Computed values

rev-vdW-DF2 gives a bilayer of α-In2Se3-type In2S3 (fourfold side down) in AbBcA AcCbA stacking (bottom-up stacking notation, uppercase anions) (remark: not checked against measurements; rough, as the gap is nearly or fully closed; a layer's own planes slip at some shifts, so it may keep its form only by symmetry; sensitive to the choice of valence shells) an energy relative to AbBcA BaAcB stacking of 93.05 meV per unit cell and an interlayer distance between facing atomic planes of 3.692 Å.
LDA gives a bilayer of α-In2Se3-type Ga2Se3 (fourfold side down) in AbBcA AcCbA stacking (bottom-up stacking notation, uppercase anions) (remark: not checked against measurements; rough, as the gap is nearly or fully closed) an energy relative to AbBcA BaAcB stacking of 69.12 meV per unit cell, an interlayer distance between facing atomic planes of 3.809 Å and a ΔV (top vacuum − bottom vacuum) of -2135.3 mV.